Computed values

r2SCAN+rVV10 predicts that a free-standing (11-20) film of 5 cation layers cut from α (corundum, R-3c) Al2O3 (indexed on a 4.8 × 4.8 × 13.0 Å cell, bare) (remark: not checked against measurements) has a spacing between cation layers 1 and 2 (counted from the surface, mean of both faces) of 2.359 Å and a spacing between cation layers 2 and 3 (counted from the surface, mean of both faces) of 2.382 Å.
ωB97M-V/SMD//B3LYP-D4 gives Si–F bond cleavage in Si(OH)$_{3}$-F by H$_{3}$PO$_{4}$ in aqueous solution (explicit solvation by 3 further H2O, 1 mol dm⁻³ etchant, by an associative mechanism) (remark: this method missed its lab check; the change with temperature is unreliable) a Gibbs energy barrier at 80 °C (largest rise from the reactants or any minimum reached first) of 82.1 kJ/mol, a log10 of the Eyring rate per bond in s⁻¹ (80 °C, 1 mol/L of etchant) of 0.7, a Gibbs energy barrier at 160 °C (largest rise from the reactants or any minimum reached first) of 100.6 kJ/mol and a log10 of the Eyring rate per bond in s⁻¹ (160 °C, 1 mol/L of etchant) of 0.8.